{"formula": "Ca3GeS", "sg": "Imma", "xc": "DFT (PBEsol)", "cell volume per atom [A^3/atom]": 27.5}
{"formula": "ScBi2FeO6", "sg": "R3", "xc": "MACE-MPA-0 (machine-learned potential)", "remark": "not the ground state", "cell volume per atom [A^3/atom]": 13.7}
{"formula": "YMn6SnSi3Ge2", "sg": "P-6m2", "xc": "MACE-MPA-0 (machine-learned potential)", "cell volume per atom [A^3/atom]": 14.6}
{"formula": "ordered Zr0.5Ti0.5S3", "sg": "Pm", "xc": "PBE+D3(BJ)", "cell volume per atom [A^3/atom]": 19.0}